Calculated properties

1. cobalt in P63/mmc, fully relaxed (10-10)[-12-10] shear deformation: PBEsol distance between the Co-Co neighbours that the load stretches most (at 0% shear strain) 2.457 Å, distance between the Co-Co neighbours that the load stretches most (at 1.4% shear strain) 2.473 Å, distance between the Co-Co neighbours that the load stretches most (at 3.5% shear strain) 2.499 Å, distance between the Co-Co neighbours that the load stretches most (at 7% shear strain) 2.548 Å, distance between the Co-Co neighbours that the load stretches most (at 10.5% shear strain) 2.604 Å, distance between the Co-Co neighbours that the load stretches most (at 12.2% shear strain) 2.635 Å
2. CoAl in Pm-3m, in compression along [110], other stresses relaxed: r2SCAN (remark: run without spin, though a magnetic state lies lower at the highest stress) distance between the Co-Co neighbours that the load stretches most (at 0% compressive strain) 2.820 Å, distance between the Co-Co neighbours that the load stretches most (at 0.8% compressive strain) 2.828 Å, distance between the Co-Co neighbours that the load stretches most (at 2% compressive strain) 2.842 Å, distance between the Co-Co neighbours that the load stretches most (at 4% compressive strain) 2.871 Å, distance between the Co-Co neighbours that the load stretches most (at 6% compressive strain) 2.912 Å, distance between the Co-Co neighbours that the load stretches most (at 8% compressive strain) 2.962 Å